Calculated properties

We ran rev-vdW-DF2 on PdBi₂F₁₂ (space group P1̄) (remark: doubtful: two programs disagree under rev-vdW-DF2) and found that its formation enthalpy is -1.75 eV atom⁻¹.

When Sc₂InGaN₄ (space group Imm2) is calculated with HSE06, the formation enthalpy is -0.98 eV atom⁻¹.

When Ni₆GaAl₅ (space group Cmmm) is calculated with PBEsol, the formation enthalpy is -0.63 eV atom⁻¹.

When Hg₃S₂Te (space group Cc) (Cc-ordered) is calculated with mBEEF (remark: doubtful: it includes the strain energy of another functional's geometry), the formation enthalpy is -0.17 eV atom⁻¹.

When Bi₂In₂Te₃S₃ (space group Pm) is calculated with r2SCAN+rVV10, the formation enthalpy is -0.44 eV atom⁻¹.

When Al₄Si₂SeS (space group P1) is calculated with PBEsol, the formation enthalpy is -0.26 eV atom⁻¹.

We ran PBEsol on CdAl₄P₄Se (space group R3m) and found that its formation enthalpy is -0.54 eV atom⁻¹.

We ran MACE-MPA-0+D3(BJ) (machine-learned potential) on SnGa₄S₇ (space group Pc) and found that its formation enthalpy is -0.76 eV atom⁻¹.

We ran RPA@r2SCAN on CoPtNiSi₃ (space group Pmm2) (remark: doubtful: it includes the strain energy of another functional's geometry) and found that its formation enthalpy is -0.20 eV atom⁻¹.

When ScHOSe (space group Cmc2₁) is calculated with r2SCAN+rVV10 (remark: doubtful: it includes the strain energy of another functional's geometry), the formation enthalpy is -2.01 eV atom⁻¹.

When Ta7TiAu4 (space group I4mm) is calculated with HSE06, the formation enthalpy is -0.12 eV atom⁻¹.

We ran HSE06 on Zr₂RuNiBi₂ (space group I4̄2d) and found that its formation enthalpy is -0.64 eV atom⁻¹.